{"compound": "CaIr2Zn3", "space_group": "Cmcm", "method": "r2SCAN", "zz component of the Ca electric-field-gradient tensor in its principal axis system [×10²¹ V/m²]": -4.31, "η of the EFG at Ca": 0.19, "abs(C_Q) for Ca [MHz]": 4.25, "highest ν_NQR(Ca) [MHz]": 0.908}